DFT results

With DFT-LDA, we obtain for GaAl2N3 [P-3m1] (biaxially strained by +1.2% in the (10-10) plane) a volume of 8.6 Å³ per atom.
With DFT (PBEsol), we obtain for Ti2CoCu [P4/mmm] (biaxially strained by -1% in the (100) plane) a density of states within about 0.2 eV of the Fermi level of 1.283 states/eV per atom, a spin polarisation near the Fermi level of 2.13 % and a largest spin moment on one atom of 0.564 μB.